Calculated properties

1. self-supporting (101)-cut sheet of orthorhombic HfO₂ (polar space group Pmn2_1, No. 31) made up of 5 layers of cations, orientation given for a 3.4 × 5.1 × 3.8 Å bulk cell, uncapped, face labels follow the film's initial, as-cut polarization: HSE06 on r²SCAN+rVV10 geometries (remark: not checked against measurements) energy of the crystal that it was cut from relative to the bulk monoclinic (P21/c) phase 135.6 meV per cation
2. slab model of the antipolar orthorhombic Pbca ZrO₂ (201) surface (free-standing, 3 cation layers), indexed with a = 10.1 Å, b = 5.3 Å, c = 5.1 Å, no adsorbates: HSE06 on r²SCAN+rVV10 geometries (remark: not checked against measurements) energy of the crystal that it was cut from relative to the bulk monoclinic (P21/c) phase 55.1 meV per cation
3. a free-standing (010) film of 2 cation layers cut from antipolar orthorhombic (Pbca) Hf0.5Zr0.5O2, indexed on a 10.0 × 5.2 × 5.1 Å cell, Hf and Zr in alternate planes, bare: r²SCAN on r²SCAN+rVV10 geometries (remark: not checked against measurements) energy of the crystal that it was cut from relative to the bulk monoclinic (P21/c) phase 40.9 meV per cation